First-principles data

MS-B86bl run on ordered MoS1.75Te0.25 (space group Cm), neutral Te interstitial (Te_i), 24-atom cell, from the pure elements (remark: doubtful: it includes the strain energy of another functional's geometry) finished: formation energy = 3.49 eV
MS2 run on Cd4 Mg3 S4 Se3 (space group P1), neutral vacant Se site (VSe) (next to 3 Cd and 1 Mg), 28-atom cell, from the pure elements (remark: doubtful: it includes the strain energy of another functional's geometry) finished: formation energy = 3.04 eV
r2SCAN meta-GGA run on ordered Ga0.5Al0.5P0.5Sb0.5 (space group Pm), neutral vacant P site (VP) (site 2 of 3), 24-atom cell, from the pure elements finished: formation energy = 3.86 eV
MACE-MPA-0 (machine-learned potential) run on S9 Se1 Ta2 W3 (space group R3m), neutral vacant S site (VS) (site 5 of 9), 45-atom cell, from the pure elements (remark: doubtful: it includes the strain energy of another functional's geometry) finished: formation energy = 2.54 eV
r2SCAN+D3(BJ) run on Ga1 Ir1 O4 (space group I41md), neutral vacant Ir site (VIr), 24-atom cell, from the pure elements finished: formation energy = 8.54 eV
OFR2 run on Ag1 Ba4 Ge1 (space group C2/c), neutral vacant Ba site (VBa) (site 1 of 2), 24-atom cell, from the pure elements (remark: doubtful: it includes the strain energy of another functional's geometry) finished: formation energy = 0.44 eV
DFT (PBEsol) run on Al2 Cu4 Sc1 Ti1 (space group Fddd), neutral Sc-on-Al antisite (ScAl), 32-atom cell, from the pure elements finished: formation energy = 1.51 eV
SG4 run on Ti5Ru4Al (space group P4/mmm), neutral Ti-on-Al antisite, 40-atom cell, from the pure elements (remark: doubtful: it includes the strain energy of another functional's geometry) finished: formation energy = 0.08 eV
r2SCAN meta-GGA run on TiIrCoGe (space group I-4m2), neutral Ti-on-Ge antisite, 32-atom cell, from the pure elements finished: formation energy = -0.18 eV
HSE06 hybrid DFT run on Ge5 Si2 Sn5 (space group Cm), neutral Si-on-Ge antisite (SiGe) (next to 2 Ge and 2 Sn), 36-atom cell, from the pure elements (remark: doubtful: it includes the strain energy of another functional's geometry) finished: formation energy = 0.12 eV
PET-OMat-S (machine-learned potential) run on ordered Cs0.5Rb0.5LiSe (space group P4mm), neutral vacant Se site (VSe) (site 1 of 2), 48-atom cell, from the pure elements finished: formation energy = 3.97 eV
optB86b-vdW run on Al1 As1 Ca2 Ge1 (space group P-1), neutral vacant As site (VAs), 30-atom cell, from the pure elements (remark: doubtful: it includes the strain energy of another functional's geometry) finished: formation energy = 2.94 eV
HSE06 hybrid DFT run on Bi2 Sb3 Te1 Y6 (space group C2/m), neutral Y interstitial (Y_i), 36-atom cell, from the pure elements (remark: doubtful: it includes the strain energy of another functional's geometry) finished: formation energy = 4.24 eV
OFR2 run on Mo1 Ni4 Si4 Ti3 (space group Pm), neutral Ti-on-Ni antisite (TiNi) (site 1 of 4), 24-atom cell, from the pure elements (remark: doubtful: it includes the strain energy of another functional's geometry) finished: formation energy = 1.44 eV
r2SCAN meta-GGA run on K2IrF6 (space group P-3m1), neutral F interstitial, 27-atom cell, from the pure elements finished: formation energy = -0.63 eV
HSE06 hybrid DFT run on La6 N1 S2 Se3 (space group C2/m), neutral vacant La site (VLa) (site 1 of 2), 36-atom cell, from the pure elements (remark: doubtful: it includes the strain energy of another functional's geometry) finished: formation energy = 2.50 eV
DFT (PBEsol) run on Ge3 Hf1 La2 Rh4 (space group P-4m2), neutral vacant Rh site (VRh) (site 2 of 3), 30-atom cell, from the pure elements finished: formation energy = 2.19 eV
r2SCAN+D3(BJ) run on Ba1 Nb2 O6 (space group C2/m), neutral vacant Nb site (VNb), 27-atom cell, from the pure elements (remark: doubtful: it includes the strain energy of another functional's geometry) finished: formation energy = 13.73 eV
rVV10 run on 2H-CrS2, neutral S interstitial (S_i), 24-atom cell, Cr-rich finished: formation energy = 3.05 eV
HSE06 hybrid DFT run on K2SrThSe4 (space group P2/m), neutral Se vacancy (next to 3 K, 1 Sr and 2 Th), 32-atom cell, from the pure elements finished: formation energy = 4.96 eV
r2SCAN+rVV10 run on Mo3 Re2 S7 Te3 (space group Cm), neutral S-on-Mo antisite (SMo) (next to 6 S), 30-atom cell, from the pure elements finished: formation energy = 5.84 eV
HSE06 hybrid DFT run on B5 Ga2 P6 Sb1 (space group R3m), neutral vacant B site (VB) (site 5 of 5), 42-atom cell, from the pure elements (remark: doubtful: it includes the strain energy of another functional's geometry) finished: formation energy = 1.45 eV
HSE06 hybrid DFT run on C1 Sc2 (space group R-3m), neutral Sc interstitial (Sc_i), 36-atom cell, Sc-rich (remark: doubtful: it includes the strain energy of another functional's geometry) finished: formation energy = 4.36 eV
BEEF-vdW run on ordered Sn0.25Ge0.6875Si0.0625 (space group P3m1), neutral vacant Sn site (VSn) (site 4 of 4), 48-atom cell, from the pure elements (remark: doubtful: it includes the strain energy of another functional's geometry) finished: formation energy = -1.39 eV
PET-OMat-S (machine-learned potential) run on MgIrP (space group Pnma), neutral P-on-Mg antisite, 24-atom cell, from the pure elements finished: formation energy = 1.94 eV
r2SCAN meta-GGA run on Pd5HgSe (space group P4/mmm), neutral Pd vacancy (12-fold site), 28-atom cell, from the pure elements finished: formation energy = 1.14 eV
MS1 run on PdIn2 (space group I4/mcm), neutral In vacancy, 24-atom cell, In-rich (remark: doubtful: it includes the strain energy of another functional's geometry) finished: formation energy = 1.20 eV
DFT (PBEsol) run on Ni2 Rh1 Sc4 (space group R-3m), neutral vacant Sc site (VSc) (11-fold site), 28-atom cell, from the pure elements finished: formation energy = 1.76 eV
OFR2 run on Nb1 O5 Ta1 (space group P2/m), neutral Nb interstitial (Nb_i), 28-atom cell, from the pure elements (remark: doubtful: it includes the strain energy of another functional's geometry) finished: formation energy = 0.56 eV
optB88-vdW run on Au2 Ba1 Ga1 Mg1 (space group I-4m2), neutral Mg-on-Au antisite (MgAu), 25-atom cell, from the pure elements (remark: doubtful: it includes the strain energy of another functional's geometry) finished: formation energy = 1.42 eV
r2SCAN meta-GGA run on Al5 As4 N1 (space group Cm), neutral vacant Al site (VAl) (site 5 of 5), 50-atom cell, from the pure elements finished: formation energy = 2.84 eV
SevenNet-0 (machine-learned potential) run on Mo1 Ta3 (space group Pmma), neutral vacant Ta site (VTa) (site 2 of 3), 32-atom cell, Mo-rich finished: formation energy = 2.32 eV